* Mn₃Co₄Si(100) surface (#139): DFT-r2SCAN oxygen adsorption energy calculated with the r²SCAN functional -1.16 eV, nitrogen adsorption energy calculated with the r²SCAN functional -1.38 eV, r2SCAN adsorption energy of N relative to that of O -0.224 eV
* Sc₂(HPO₃)₃ (#62): DFT-r2SCAN total magnetic moment per atom 0.00 μB/atom
* Ca₁₂Fe₈Zr₈GeSi₃O₄₈ (#82): r2SCAN+U E_f -3.08 eV per atom
* La₃PtSn (#62): DFT-r2SCAN volume 31.4 Å^3/atom